Calculated properties

| Compound | Case | Functional | Remark | net number of Rh atoms deposited per unit area per cycle at 100 °C [atoms/nm²] |
|---|---|---|---|---|
| thermal ALD of Rh on Rh(100) from [RhCl(CO)2]2, then CH3OH | doses: 10 Pa for 2 s then 100 Pa for 10 s, with 5 s purges | a mean-field microkinetic model on RPBE//rev-vdW-DF2 (worse than guessing on published processes) | this model missed its lab check; the model has no sink for the precursor's carbon, so any that stays limits growth; no growth of Rh; that may be false, as this functional puts deposition too far uphill | 0.00 |